| Formula | Symmetry | System | Theory | Remark | Result |
|---|---|---|---|---|---|
| Al/Sc-terminated Al3Sc(111) with adsorbed NO | - | - | rev-vdW-DF2 | - | change in zero-point energy upon adsorption 0.05 eV; net atoms-in-molecules (AIM) charge of the adsorbate -1.98 e; work function change upon adsorption at one adsorbate per 1.16 nm² 0.33 eV; top harmonic vibrational frequency of the adsorbed species 873 cm-1 |
| a free-standing (112) film of 6 cation layers cut from anatase (I41/amd) TiO2 | - | with 1 HF taken up on each face per 29 Å² cell | r2SCAN on r2SCAN+rVV10 geometries | not checked against measurements; sensitive to the arrangement of H | absolute electrostatic potential energy difference between the vacuum regions on either side of the slab 0.01 eV |
| hafnium ruthenium germanide (HfRuGe) | P-62m | after r2SCAN structural relaxation | LAK + Boltzmann transport with a constant mean free path | the same calculation in r2SCAN missed its lab check; a component's sign depends on the scattering that is assumed; so anisotropic that a polycrystal's value can lie far from the mean | weak-field ordinary Hall coefficient at 295 K with the magnetic field along the a axis -2.81 ×10⁻¹⁰ m³/C; low-field ordinary Hall coeff. (295 K, B ∥ c, n-type negative) -20.6 ×10⁻¹⁰ m³/C; directionally averaged low-field Hall coefficient R0 at T = 295 K -8.74 ×10⁻¹⁰ m³/C |
| amorphous InZnO_x (In/Zn = 5/1) | - | O atom (bonded to 3 In and 1 Zn; 3.75 Å from the defect) at interstitial H (charge +1; as a hydroxyl; nearest metals Zn at 2.2 Å, In at 2.5 Å, In at 2.5 Å, Zn at 2.7 Å and In at 2.8 Å) | HSE06 on r2SCAN geometries | such values missed their lab check; a learned potential made the glass | ¹⁷O C_Q 1.84 MHz |
| the reaction CH3C(CH2)(O)C(CH2)CH2* + O* → CH3C(CH2)(O)C(CH)CH2* + OH* on Ru(10-11) | - | - | RPBE//rev-vdW-DF2 | - | activation energy relative to the separately adsorbed reactants 1.64 eV |
| beta-Si3N4 | - | point defect Al_Si, charge 0, spin 1/2, about Cs symmetry, nucleus: N with 2 Si at 1.77 Å and 1 Al at 1.91 Å, with the most spin | PBEsol on HSE06 geometries | - | isotropic part of the nitrogen-14 hyperfine tensor 11.7 MHz; b(¹⁴N) in A∥ = a + 2b 21.6 MHz; CQ(¹⁴N) 1.81 MHz; spin density integrated over the atom's Voronoi cell 0.441 electrons |
| (101)-oriented α-cristobalite SiO2 with 4.9 single surface silanol groups per square nanometer | - | etch step (*O)3Si(CH3) + HF(g) → (*O)2SiF(CH3) + *OH (HF breaking the Si-O back bond), cell area 1.63 nm² | r2SCAN+rVV10 | - | Si-F distance at the transition state (a bond that the reaction forms) 1.90 Å; O-H distance at the transition state (a bond that the reaction forms) 1.06 Å; fluorine–hydrogen separation in the transition state for the bond that breaks 1.35 Å; silicon–oxygen separation in the transition state for the bond that breaks 1.81 Å; lower limit for the imaginary reaction-coordinate frequency of the activated complex 335 cm-1 |
| bare cubic TaN(100), distorted | - | C atom (in C5H7O; bonded to O and 2 C) of reacted acetylacetone (enol) (split into C5H7O (on Ta) and OH (on Ta)), coverage 0.65 per nm² | r2SCAN ΔSCF on r2SCAN+rVV10 geometries | not checked against measurements; the thin slab distorts; the surface is metastable, as it has a lower form; the slab is probably too thin, so it may be 0.4 eV off; other products may be lower | core-level C 1s binding-energy shift (relative to C bonded to O and 2 C in gaseous Hacac, 1.25, 1.43 and 1.50 Å from its heavy neighbours, after adding the adsorbate-free surface's work function) -4.47 eV; initial-state part of the C 1s shift (relative to C bonded to O and 2 C in gaseous Hacac, 1.25, 1.43 and 1.50 Å from its heavy neighbours, after adding the adsorbate-free surface's work function) -0.32 eV; final-state (screening) part of the C 1s shift (relative to C bonded to O and 2 C in gaseous Hacac, 1.25, 1.43 and 1.50 Å from its heavy neighbours, after adding the adsorbate-free surface's work function) -4.15 eV |
| N vacancy close to the GaN(0001)/Al2O3 interface | - | 6.1 Å inside GaN from its N-polar (000-1) interface with Al2O3 (interface 2), bonded to 4 Ga | HSE06 | one site in one model; a metastable level; not converged with the cell's size; this method missed its lab check | (+3/+2) charge transition level above the VBM of GaN 0.80 eV; CTL (+3/+2) depth below the GaN CBM 2.41 eV; trap energy ET − EV for the +3/+2 transition, with respect to the a-Al2O3 valence band 2.29 eV; (+3/+2) charge transition level below the CBM of amorphous Al2O3 3.14 eV |
| amorphous indium zinc oxide (In:Zn = 1:1 in atomic ratio) with interstitial hydrogen | - | - | HSE06 (relaxed in HSE06) | a learned potential made the glass; not checked against measurements; in r2SCAN it would probably ionise first at some sites; a larger cell would probably lower r2SCAN's barrier at some sites | lowest single-hop barrier, standard deviation over sites (q = -1, H moves among the metals) 0.34 eV |
| a regular Si-O bond near the interface of amorphous HfO2 on amorphous SiO2 | - | 1.3 Å into the amorphous SiO2 from interface 1, total charge 0, reaction: Si-O + a free H atom → Si• + H-O | r2SCAN + transition-state theory with a kT/h prefactor | one path at one site in one model; the bonds that change differ from those named; the path may cross electronic states; an end point may not be fully relaxed; more than one step, with one saddle converged; not checked against measurements | log10 of the ZPE-corrected forward rate constant in s⁻¹ at 125 °C -12.4; log10 of the ZPE-corrected forward rate constant in s⁻¹ at 400 °C -1.8 |
| the gas-phase dissociative ionization e⁻ + HfF4(NH3) → HfF3(NH3)⁺ + F + 2 e⁻ | - | - | PBE0-D3(BJ)//ωB97X-D3(BJ) | not checked against measurements | Eth (thermochemical, 0 K) 12.70 eV |
| gas-phase reaction ZrCl3(OEt) → ZrCl3 + OEt | - | - | a collision-limit estimate on ωB97M(2)//PBE0-D3(BJ) | not checked against measurements | upper bound on log10(k∞/s⁻¹) at 200 °C -35.1; upper bound on log10(k∞/s⁻¹) at 300 °C -25.6; upper bound on log10(k∞/s⁻¹) at 400 °C -18.9 |
| amorphous-phase HfO2, θ(F) = 6.7 nm⁻² | - | ligand transfer F* + Al(C2H5)3 → C2H5* + AlF(C2H5)2, which hands C2H5 to a top Hf atom (originally bonded to 5 F and 1 O), 1.19 nm² supercell | RPBE//r2SCAN+rVV10 | r2SCAN+rVV10 missed its lab check on barriers; a higher saddle may lie on the way; a lower path may exist; one patch of a glass that a learned potential made; the barrier may be largely the molecule's release from another site; the surface is metastable, as it has a lower form | Ea from the adsorbed state 0.93 eV; apparent activation barrier relative to the separated reactants 1.05 eV; barrier for the reverse step, starting from the adsorbed products 1.29 eV; overall barrier including desorption (largest rise from any state to a later one) 1.05 eV |
| aqueous conversion of [Ta(C4H4O6)(OH)3(H2O)] (distorted octahedral, singlet, ligand bound by 1 alcohol O and 1 carboxyl O, protonated at alcohol O and carboxyl O) to [Ta(C4H3O6)(OH)2(H2O)] (octahedral, singlet, ligand bound by 1 alcohol O and 2 carboxyl O, protonated at alcohol O) | - | balanced by liquid water; ligand, in any protonation state: L-tartrate | r2SCAN-D4/SMD//B3LYP-D4 with no outer waters | not checked against measurements | ΔG⦵ at 25 °C 38.5 kJ mol⁻¹ |
| neutral As atom interacting with a neutral Ba atom in vacuum | - | lowest electronic state found, unrestricted calculation | scalar-relativistic LDA | unlike r2SCAN's | Nα − Nβ at R = 0.7 Å 1 |
| rhombohedral MoS2 | - | point defect B_i, each chemical potential set to the energy per atom of the pure element | r2SCAN+rVV10 with HSE06 band edges | a lower state may be missing; not checked against measurements | defect formation energy E^f for a mid-gap Fermi level 3.44 eV; most stable charge state with the Fermi level at midgap -1 e |
| neutral P atom interacting with a neutral Bi atom in vacuum | - | lowest-lying state found, measured from the free-atom dissociation limit | scalar-relativistic CCSD(T) | not checked against measurements | interaction energy ΔE_int at 0.5 Å 1831.7 eV; interaction energy ΔE_int at 0.6 Å 1047.9 eV; interaction energy ΔE_int at 0.7 Å 632.3 eV; interaction energy ΔE_int at 0.8 Å 387.1 eV; interaction energy ΔE_int at 0.9 Å 241.8 eV |
| a-InGaZnO (In:Ga:Zn = 2:2:1) | - | Zn atom (bonded to 4 O; 2.92 Å from the defect) at interstitial H (charge -1; as a hydroxyl; nearest metals Zn at 2.5 Å, In at 2.6 Å, In at 2.6 Å, Zn at 2.9 Å and Ga at 3.0 Å) | r2SCAN | such values missed their lab check; a learned potential made the glass; metals trap two of the electrons, and in HSE06 such forms are almost never as stable as charge +1; includes a lasting rearrangement of the glass | nuclear quadrupole coupling constant C_Q of ⁶⁷Zn 6.9 MHz; quadrupole asymmetry parameter η 0.37 |
| Al(CH2CHCH2)(C2H5)(a) → Al(CH2CHCH2)(a) + C2H5(a), CoAl(110), Al/Co termination | - | - | RPBE//rev-vdW-DF2 | this method puts whole depositions too far uphill | surface reaction energy ΔE, each adsorbate in its own cell 0.51 eV |
| a-InGaZnO (In:Ga:Zn = 2:1:1) | - | O atom (bonded to 2 In, 1 Ga and 1 Zn; 3.39 Å from the defect) at interstitial H (charge -1; as H on metal; nearest metals Zn at 1.6 Å, In at 1.8 Å, In at 3.2 Å, In at 3.4 Å and Ga at 3.5 Å) | HSE06 on r2SCAN geometries | such values missed their lab check; a learned potential made the glass; usually not the lowest form at this charge; includes a lasting rearrangement of the glass | ¹⁷O C_Q -2.78 MHz |
| indium gallium zinc oxide (InGaZnO4) | P2/m | point defect V_In, Ga and Zn ordered in rows, charge -2, spin 1/2, on the In site with 6 O at a mean 2.19 Å, about Cs symmetry, nucleus: In with 6 O at 2.11 to 2.29 Å, 3.97 Å from the atom with the most spin, mean of 2 alike | PBEsol on HSE06 geometries | - | CQ(¹¹⁵In) -136 MHz; spin density integrated over the atom's Voronoi cell 0.000 electrons |
| Hf/N-terminated HfN(100) with adsorbed CH3NCH2 | - | - | RPBE//rev-vdW-DF2 | the same calculation in rev-vdW-DF2 missed its lab check; the program warned about an electronic state | adsorption energy ΔE_ads (exothermic negative) -1.34 eV; E_f [CH4(g)/NH3(g)/H2(g) reference] 1.98 eV |
| a-Ta2O5 with an OH site density of 4.7 sites/nm² | - | reaction O-[C5H13O2Si]* + HfCl4 → O-HfCl3* + [C5H13O2Si]Cl at a full inhibitor layer of trimethoxy(propyl)silane (bound by Si(nPr)(OMe)3 + H* → SiC5H13O2* + CH4O; 1.6 per nm²), supercell area 1.27 nm², p_gas = 10 Pa | transition-state theory on HSE06-D3(BJ)//r2SCAN+rVV10 | not checked against measurements; one patch of a glass that a learned potential made; the slab has a lower form; with estimated vibrations | log k (base 10, k in s⁻¹) for the surface reaction from the adsorbed state at 250 °C -6.2 |
| LaRh2Si2 | I4/mmm | r2SCAN structure | r2SCAN + Boltzmann transport with a constant mean free path | this method missed its lab check; the bands' parts of the mean Hall coefficient nearly cancel, so unequal scattering could change even its sign | Hall carrier density at 295 K from the absolute value of the average Hall coefficient 12.3 ×10²² cm⁻³; Hall-effect mobility at 295 K per nm of carrier mean free path 0.323 cm²/Vs |
| GaF3(01-12) slab at its fivefold-coordinated site | - | reaction Ga(NMe2)2* + F* + Ga(NMe2)3(g) → Ga(NMe2)3* + GaF(NMe2)2(g) at a top Ga atom (originally bonded to 5 F), 2.01 nm² supercell | RPBE//r2SCAN+rVV10 | not checked against measurements; a state may be metastable | ΔE_uptake of the ligand 0.22 eV |
| alpha-CaF2 | - | V_F-V_Ca associate, lowest-energy structure taken separately for each charge | r2SCAN | not checked against measurements | E(-1/-2) - E_VBM 7.74 eV; pressure coefficient of the energy separation from the VBM up to the (-1/-2) level 50 meV/GPa; pressure coefficient of the depth of the (-1/-2) charge transition level below the conduction band edge 17 meV/GPa |
| SiC | P63mc | boron on the carbon sublattice at a threading edge dislocation with b = 1/3⟨11-20⟩, polytype 4H, 1/3⟨11-20⟩(1-100) slip system, ξ = [0001], minimum-energy core among those found, linear defect density of 1 per 10.1 Å | r2SCAN | - | nearest-neighbor distance of B at the dislocation core, charge state 0 1.65 Å; net atomic charge of B at the dislocation core from Löwdin population analysis, charge state 0 -0.60 e; m_Hirshfeld(B) at the dislocation core, q = 0 0.08 μB; distance of the lowest-energy site from the dislocation core centre, charge state 0 0.6 Å; percentage excess in Voronoi volume, in the pristine core, at its preferred site in charge state 0 17.8 % |
| bare NiSi(010), in the setting Pnma, whose b is the shortest axis | - | C atom (bonded to H and 2 C, and to Si of the surface; one of 3 alike) of intact adsorbed aniline, coverage 0.89 per nm² | r2SCAN on r2SCAN+rVV10 geometries | the thin slab distorts; the surface is metastable, as it has a lower form | Bader charge on C in the ground state -0.44 e; final-state partial charge on C from Bader analysis, including the charge of the core hole -1.34 e; adsorbate Bader electron gain in the core-hole state (overstates charge transfer) 0.65; range of initial-state C 1s core-level shifts among like atoms (max − min) 0.15 eV |
| VO(NH2)2⁺ → V(NH2)2⁺ + O (gas phase) | - | - | ωB97M-V//ωB97X-D3(BJ) | not checked against measurements; unsure, as CCSD(T) disagrees | energy change on dissociation at 0 K 5.33 eV |
| amorphous In-Ga-Zn oxide (In:Ga:Zn = 2:1:2) | - | Zn atom (bonded to 4 O; 3.07 Å from the defect) at an O vacancy holding two H (charge 0; as two H on metals; the missing O was bonded to 2 In and 2 Zn; nearest metals In at 2.2 Å, In at 2.2 Å, Zn at 2.6 Å, Zn at 3.1 Å and In at 3.7 Å) | LAK on r2SCAN geometries | such values missed their lab check; a learned potential made the glass | nuclear quadrupole coupling constant C_Q of ⁶⁷Zn 25.7 MHz |
| a-InGaZnO (In:Ga:Zn = 3:1:2) | - | 15 O atoms (those within 4 Å of the defect) at an O vacancy holding two H (charge 0; as two H on metals; the missing O was bonded to 2 In and 1 Ga; nearest metals Ga at 1.8 Å, In at 2.1 Å, In at 2.4 Å, Ga at 3.4 Å and Zn at 3.5 Å) | r2SCAN | not checked against measurements; a learned potential made the glass | average initial-state O 1s core-level binding energy shift relative to the same atoms in the defect-free structure -0.04 eV |